Calculated properties

Formula	Space group	Case	Functional	Remark	Result
Hf2VN2	C2/m	-	optB88-vdW	-	density of states within about 0.4 eV of the Fermi level 0.440 states/eV per atom
Zr7C2N5	C2/m	neutral nitrogen-on-carbon antisite (NC), 42-atom cell, chemical potentials of the pure elements	PET-OMat-S (machine-learned potential)	-	formation energy -1.84 eV
SnInSe3	P-1	-	PET-OMat-S (machine-learned potential)	-	bulk modulus 21 GPa
Mo7V5(100) surface	C2/m	t_film = 19.4 Å	DFT-PBEsol	-	surface energy 3.11 J/m²
Cd2MgTe3(110) surface	Cmc21	t_film = 4.5 Å	DFT-HSE06	-	ionization potential 6.25 eV
Pb4Sr2TeSe5	C2	-	DFT-HSE06	-	mean distance from Te to its 6 nearest neighbours 3.223 Å; mean distance from Se to its 6 nearest neighbours 3.121 Å
Co4Fe(0001) surface	P-3m1	t_film = 20.2 Å	DFT-PBEsol	-	surface energy 2.57 J/m²
WCrV2	Imm2	-	DFT-r2SCAN	-	volume 13.4 Å³ per atom
Al4PtCa(110) surface	Cmcm	t_film = 12.1 Å	DFT-r2SCAN	-	mean distance to the nearest neighbour 2.623 Å; distance between the film's outermost nuclei 11.22 Å; shortest distance between two atoms 2.433 Å
Hf15Te10Br2	Cm	close dopant pair	PET-OMat-S (machine-learned potential)	-	interaction energy of the pair (negative for attraction) -0.035 eV
Pt2GeBi	Pbcm	-	DFT-PBEsol	-	density of states within about 0.4 eV of the Fermi level 0.453 states/eV per atom
La3NOS2	C2/m	-	DFT-PBEsol	-	elastic Debye temperature 301.9 K
Fe12CoNi3	Pm-3m	-	DFT-HSE06	doubtful: it includes the strain energy of another functional's geometry	energy of mixing from Fe3Co and Fe3Ni in the Fm-3m structure -19.45 meV/atom
Cu4LaP3	P4/mmm	neutral oxygen at an interstitial site (O_i), 32-site supercell	DFT-PBEsol	-	density of states within about 0.4 eV of the Fermi level 0.331 states/eV per atom
TaZrHfSi6	P2	neutral zirconium-site vacancy (VZr), 36-atom cell, chemical potentials of the pure elements	DFT-PBEsol	-	formation energy 4.53 eV
ZnCuBa2O4	P4/mmm	neutral oxygen-site vacancy (VO) (5-fold site), 32-atom cell, chemical potentials of the pure elements	SevenNet-l3i5 (machine-learned potential)	-	formation energy 3.84 eV
Hg3STe2(100) surface	I-4m2	t_film = 4.5 Å	DFT-r2SCAN	-	ionization potential 5.23 eV
AgBaSi	Immm	-	OFR2	doubtful: it includes the strain energy of another functional's geometry	formation energy -0.36 eV per atom
MnCoGa	I4mm	(110) surface, 4.2 Å film	DFT-HSE06	doubtful: it includes the strain energy of another functional's geometry	surface energy 1.33 J/m²
PbSnSSe	Cm	-	DFT-HSE06	-	formation energy -0.48 eV per atom
Mg2Y	I41/amd	(001) surface, 13.8 Å film	DFT-PBEsol	-	surface energy 0.96 J/m²
Ti3B4(010) surface	Immm	t_film = 6.5 Å	MS-B86bl	-	density of states within about 0.2 eV of the Fermi level 0.658 states/eV per atom
GaIn5NAs5	P1	neutral gallium-on-indium antisite (GaIn) (site 5 of 5), 24-site supercell	DFT-r2SCAN	-	mean outward shift of the defect site's first shell of neighbours -0.126 Å; largest shift of a host atom 0.163 Å
SnGaMg14	P-6m2	neutral magnesium-site vacancy (VMg) (next to 12 Mg), 32-atom cell, chemical potentials of the pure elements	MS-PBEl	doubtful: it includes the strain energy of another functional's geometry	formation energy 0.86 eV